crystal  case  theory  remark  result
Gd on the Hf sublattice paired with a missing O atom at the 180° ferroelectric domain wall on (010) in polar orthorhombic (Pca2₁) Hf<sub>0.5</sub>Zr<sub>0.5</sub>O<sub>2</sub>  with the tetragonal pattern reversed and the polar layers in register, which is locally Pbca, cations ordered in planes that alternate along c, charge +1, defect at (0, 0, 0) and (0.25, -0.25, 0.25) of the non-polar parent's cell, 3-fold O site, one defect per 53 Å² of wall  LDA on r²SCAN+rVV10 geometries  not checked against measurements; uncorrected for its images' field, which can attract the wall  binding energy to the wall (positive if they attract) 0.044 eV; size of its energy difference between the two domains 0.001 eV
P in place of N at the 180° domain wall on (11-20) in wurtzite AlN  the armchair inversion boundary, charge 0, one defect per 107 Å² of wall  r²SCAN on r²SCAN+rVV10 geometries  not checked against measurements  binding energy to the wall (positive if they attract) 0.029 eV; size of its energy difference between the two domains 0.000 eV
proton bound to O at the 180° domain wall on (11-20) in R3c LiTaO3  the Y wall, charge +1, defect at (0.625, 0.875, 0.25) of the non-polar parent's rhombohedral cell, one defect per 81 Å² of wall  r²SCAN+rVV10  not checked against measurements; the defect changes its form as the wall passes; uncorrected for its images' field, which can attract the wall  binding energy to the wall (positive if they attract) 0.132 eV; size of its energy difference between the two domains 0.002 eV
La in place of Hf paired with a vacancy of O at the head-to-tail 90° domain wall on (011) in polar orthorhombic (Pca21) Hf0.5Zr0.5O2  a twin that exchanges b and c, by the operation (a,c,b), cations ordered in planes that alternate along a, charge +1, defect at (0, 0, 0) and (0.25, -0.25, -0.25) of the non-polar parent's cell, 3-fold O site, one defect per 75 Å² of wall  r²SCAN+rVV10  not checked against measurements; the periodic cell distorts the wall's potential step; the wall slides freely from some places; uncorrected for its images' field, which can attract the wall  binding energy to the wall (positive if they attract) 0.612 eV
wurtzite AlN with a pair of Sc atoms on Al sites at the 180° domain wall on (11-20)  the armchair inversion boundary, charge 0, defect at (0.333, 0.667, 0) and (-0.333, 0.333, -0.5) of the non-polar parent's cell, one defect per 107 Å² of wall  PBEsol on r²SCAN+rVV10 geometries  not checked against measurements  binding energy to the wall (positive if they attract) 0.123 eV; size of its energy difference between the two domains 0.000 eV
Y on the Hf sublattice paired with a missing O atom at the 180° ferroelectric domain wall on (010) in polar orthorhombic (Pca2₁) HfO<sub>2</sub>  with the tetragonal pattern kept and the polar layers in register, charge +1, defect at (0, 0, 0) and (-0.25, -0.25, 0.25) of the non-polar parent's cell, 3-fold O site, one defect per 53 Å² of wall  r²SCAN on r²SCAN+rVV10 geometries  not checked against measurements; the wall slides freely from some places; uncorrected for its images' field, which can attract the wall  binding energy to the wall (positive if they attract) 1.118 eV
Y-for-Zr substitution at the (010)-plane 180° ferroelectric domain wall in o-phase (Pca2_1) ZrO<sub>2</sub>  with the tetragonal pattern reversed and the polar layers in register, which is locally Pbca, charge -1, defect at (0, 0, 0) of the non-polar parent's cell, one defect per 54 Å² of wall  LDA on r²SCAN+rVV10 geometries  not checked against measurements; uncorrected for its images' field, which can attract the wall  binding energy to the wall (positive if they attract) 0.036 eV; size of its energy difference between the two domains 0.000 eV
a vacancy of O at the head-to-tail 90° domain wall on (101) in tetragonal PbTiO3  charge +2, defect at (0.5, 0, 0.5) of the non-polar parent's cell, one defect per 89 Å² of wall  PBEsol on r²SCAN+rVV10 geometries  not checked against measurements; the periodic cell distorts the wall's potential step; uncorrected for its images' field, which can attract the wall  binding energy to the wall (positive if they attract) 0.226 eV; size of its energy difference between the two domains 0.003 eV
Ta_Li at the 180° (11-20) DW in R3c-LiTaO<sub>3</sub>  the Y wall, charge +4, defect at (0.25, 0.25, 0.25) of the non-polar parent's rhombohedral cell, one defect per 81 Å² of wall  LDA on r²SCAN+rVV10 geometries  not checked against measurements; the periodic cell distorts the wall's potential step; uncorrected for its images' field, which can attract the wall  binding energy to the wall (positive if they attract) 0.034 eV; size of its energy difference between the two domains 0.001 eV
In_Li at the 180° (11-20) DW in R3c-LiNbO<sub>3</sub>  the Y wall, charge +2, defect at (0.25, 0.25, 0.25) of the non-polar parent's rhombohedral cell, one defect per 82 Å² of wall  PBEsol on r²SCAN+rVV10 geometries  not checked against measurements; uncorrected for its images' field, which can attract the wall  binding energy to the wall (positive if they attract) 0.006 eV; size of its energy difference between the two domains 0.001 eV
Al-for-Zn substitution at the (10-10) 180° domain wall of wurtzite-structure ZnO  the zigzag inversion boundary IDB*, charge +1, one defect per 201 Å² of wall  PBEsol on r²SCAN+rVV10 geometries  not checked against measurements; uncorrected for its images' field, which can attract the wall  binding energy to the wall (positive if they attract) 0.113 eV; size of its energy difference between the two domains 0.003 eV
O-for-N substitution at the (21-30) 180° domain wall of wurtzite-structure AlN  an IDB* with a kink every 2½ cells, whose step moves those kinks, at -2% biaxial strain across the polar axis, charge +1, one defect per 81 Å² of wall  PBEsol on r²SCAN+rVV10 geometries  not checked against measurements; uncorrected for its images' field, which can attract the wall  binding energy to the wall (positive if they attract) 0.156 eV; size of its energy difference between the two domains 0.000 eV
Ti-for-Zr substitution at the (010)-plane 180° ferroelectric domain wall in o-phase (Pca2_1) ZrO<sub>2</sub>  with the tetragonal pattern reversed and the polar layers in register, which is locally Pbca, charge 0, defect at (0, 0, 0) of the non-polar parent's cell, one defect per 54 Å² of wall  r²SCAN+rVV10  not checked against measurements  binding energy to the wall (positive if they attract) -0.004 eV; size of its energy difference between the two domains 0.001 eV
Y in place of Hf paired with a vacancy of O at the head-to-tail 90° domain wall on (011) in polar orthorhombic (Pca21) Hf0.5Zr0.5O2  a twin that exchanges b and c, by the operation (a,c,b), cations ordered in planes that alternate along a, charge +1, defect at (0, 0, 0) and (0.25, -0.25, -0.25) of the non-polar parent's cell, 3-fold O site, one defect per 75 Å² of wall  LDA on r²SCAN+rVV10 geometries  not checked against measurements; the periodic cell distorts the wall's potential step; the wall slides freely from some places; uncorrected for its images' field, which can attract the wall  binding energy to the wall (positive if they attract) 0.657 eV
Mg in place of Ti paired with a vacancy of O at the head-to-tail 90° domain wall on (101) in tetragonal PbTiO3  charge 0, defect at (0.5, 0.5, 0.5) and (0.5, 0.5, 0) of the non-polar parent's cell, one defect per 89 Å² of wall  r²SCAN+rVV10  not checked against measurements  binding energy to the wall (positive if they attract) 0.325 eV; size of its energy difference between the two domains 0.111 eV
Hf-for-Zr substitution at the (010)-plane 180° ferroelectric domain wall in o-phase (Pca2_1) Hf<sub>0.5</sub>Zr<sub>0.5</sub>O<sub>2</sub>  with the tetragonal pattern kept and the polar layers in register, cations ordered in planes that alternate along c, charge 0, defect at (0.5, 0, 0.5) of the non-polar parent's cell, one defect per 53 Å² of wall  r²SCAN+rVV10  not checked against measurements  binding energy to the wall (positive if they attract) 0.001 eV; size of its energy difference between the two domains 0.000 eV
Ca in place of Li at the 180° domain wall on (11-20) in R3c LiNbO3  the Y wall, charge +1, defect at (0.25, 0.25, 0.25) of the non-polar parent's rhombohedral cell, one defect per 82 Å² of wall  HSE06 on r²SCAN+rVV10 geometries  not checked against measurements; uncorrected for its images' field, which can attract the wall  binding energy to the wall (positive if they attract) 0.030 eV; size of its energy difference between the two domains 0.001 eV
Mg in place of Al at the 180° domain wall on (21-30) in wurtzite AlN  an IDB* with a kink every 2½ cells, whose step moves those kinks, at -2% biaxial strain across the polar axis, charge -1, one defect per 81 Å² of wall  PBEsol on r²SCAN+rVV10 geometries  not checked against measurements; a deeper place may be missing; uncorrected for its images' field, which can attract the wall  binding energy to the wall (positive if they attract) 0.043 eV
a vacancy of N at the 180° domain wall on (10-10) in wurtzite GaN  the zigzag inversion boundary IDB*, charge +3, one defect per 99 Å² of wall  r²SCAN+rVV10  not checked against measurements; uncorrected for its images' field, which can attract the wall  binding energy to the wall (positive if they attract) 0.479 eV; size of its energy difference between the two domains 0.000 eV
Mn in place of Hf at the 180° domain wall on (010) in polar orthorhombic (Pca21) Hf0.5Zr0.5O2  with the tetragonal pattern reversed and the polar layers in register, which is locally Pbca, cations ordered in planes that alternate along c, charge 0, defect at (0, 0, 0) of the non-polar parent's cell, one defect per 53 Å² of wall  r²SCAN+rVV10  not checked against measurements  binding energy to the wall (positive if they attract) -0.001 eV; size of its energy difference between the two domains 0.001 eV
Mg_Al + O_N complex at the (21-30)-plane 180° domain wall in wurtzite AlN  an IDB* with a kink every 2½ cells, whose step moves those kinks, charge 0, defect at (0.333, 0.667, 0) and (0.333, 0.667, -0.5) of the non-polar parent's cell, one defect per 82 Å² of wall  HSE06 on r²SCAN+rVV10 geometries  not checked against measurements  binding energy to the wall (positive if they attract) 0.087 eV; size of its energy difference between the two domains 0.514 eV
B-for-Al substitution at the (21-30) 180° domain wall of wurtzite-structure AlN  an IDB* with a kink every 2½ cells, whose step moves those kinks, at +2% biaxial strain across the polar axis, charge 0, one defect per 82 Å² of wall  PBEsol on r²SCAN+rVV10 geometries  not checked against measurements  binding energy to the wall (positive if they attract) 0.125 eV; size of its energy difference between the two domains 0.000 eV
Al in place of Hf at the head-to-tail 90° domain wall on (011) in polar orthorhombic (Pca21) HfO2  a twin that exchanges b and c, by the operation (a,c,b), charge -1, defect at (0.5, 0.5, 0) of the non-polar parent's cell, one defect per 74 Å² of wall  HSE06 on r²SCAN+rVV10 geometries  not checked against measurements; the two domains differ here, though by symmetry they shouldn't; the periodic cell distorts the wall's potential step; the wall slides freely from some places; the wall is held partway through a step, so it depends on the defects' spacing; uncorrected for its images' field, which can attract the wall  binding energy to the wall (positive if they attract) 0.231 eV
V_Al at a (11-20) 180° domain wall in wurtzite AlN  the armchair inversion boundary, charge -3, one defect per 107 Å² of wall  PBEsol on r²SCAN+rVV10 geometries  not checked against measurements; uncorrected for its images' field, which can attract the wall  binding energy to the wall (positive if they attract) 0.426 eV; size of its energy difference between the two domains 0.000 eV
Ca on the Hf sublattice paired with a missing O atom at the 180° ferroelectric domain wall on (010) in polar orthorhombic (Pca2₁) Hf<sub>0.5</sub>Zr<sub>0.5</sub>O<sub>2</sub>  with the tetragonal pattern reversed and the polar layers in register, which is locally Pbca, cations ordered in planes that alternate along c, charge 0, defect at (0, 0, 0) and (0.25, -0.25, 0.25) of the non-polar parent's cell, 3-fold O site, one defect per 53 Å² of wall  LDA on r²SCAN+rVV10 geometries  not checked against measurements  binding energy to the wall (positive if they attract) 0.079 eV; size of its energy difference between the two domains 0.001 eV
In-for-Al substitution at the (10-10) 180° domain wall of wurtzite-structure AlN  the zigzag inversion boundary IDB*, charge 0, one defect per 185 Å² of wall  LDA on r²SCAN+rVV10 geometries  not checked against measurements  binding energy to the wall (positive if they attract) 0.005 eV; size of its energy difference between the two domains 0.000 eV
Si-for-Hf substitution at the (100)-plane 180° ferroelectric domain wall in o-phase (Pca2_1) HfO<sub>2</sub>  with the tetragonal pattern kept and the polar layers in register, charge 0, defect at (0.5, 0, 0.5) of the non-polar parent's cell, one defect per 51 Å² of wall  r²SCAN on r²SCAN+rVV10 geometries  not checked against measurements; the wall slides freely from some places; the fixed cell favours places midway through a step  binding energy to the wall (positive if they attract) 1.272 eV
Si-for-Hf substitution at the (010)-plane 180° ferroelectric domain wall in o-phase (Pca2_1) Hf<sub>0.5</sub>Zr<sub>0.5</sub>O<sub>2</sub>  with the tetragonal pattern reversed and the polar layers in register, which is locally Pbca, cations ordered in planes that alternate along c, charge 0, defect at (0, 0, 0) of the non-polar parent's cell, one defect per 53 Å² of wall  r²SCAN+rVV10  not checked against measurements  binding energy to the wall (positive if they attract) 0.012 eV; size of its energy difference between the two domains 0.001 eV
Sm in place of Hf at the 180° domain wall on (010) in polar orthorhombic (Pca21) Hf0.5Zr0.5O2  with the tetragonal pattern reversed and the polar layers in register, which is locally Pbca, cations ordered in planes that alternate along c, charge -1, defect at (0, 0, 0) of the non-polar parent's cell, one defect per 53 Å² of wall  r²SCAN+rVV10  not checked against measurements; uncorrected for its images' field, which can attract the wall  binding energy to the wall (positive if they attract) 0.057 eV; size of its energy difference between the two domains 0.000 eV
Y in place of Ga at the 180° domain wall on (21-30) in wurtzite GaN  an IDB* with a kink every 2½ cells, whose step moves those kinks, charge 0, one defect per 87 Å² of wall  HSE06 on r²SCAN+rVV10 geometries  not checked against measurements  binding energy to the wall (positive if they attract) 0.148 eV; size of its energy difference between the two domains 0.000 eV
a vacancy of O at the 180° domain wall on (11-20) in R3c LiNbO3  the Y wall, charge +2, defect at (0.625, 0.875, 0.25) of the non-polar parent's rhombohedral cell, one defect per 82 Å² of wall  PBEsol on r²SCAN+rVV10 geometries  not checked against measurements; uncorrected for its images' field, which can attract the wall  binding energy to the wall (positive if they attract) 0.147 eV; size of its energy difference between the two domains 0.023 eV
a proton bound to O at the 180° domain wall on (010) in polar orthorhombic (Pca21) Hf0.5Zr0.5O2  with the tetragonal pattern kept and the polar layers in register, cations ordered in planes that alternate along c, charge +1, defect at (0.25, 0.75, 0.25) of the non-polar parent's cell, 3-fold O site, one defect per 53 Å² of wall  PBEsol on r²SCAN+rVV10 geometries  not checked against measurements; the proton changes its anion as the wall passes; a lower form on the path isn't counted; uncorrected for its images' field, which can attract the wall  binding energy to the wall (positive if they attract) -0.003 eV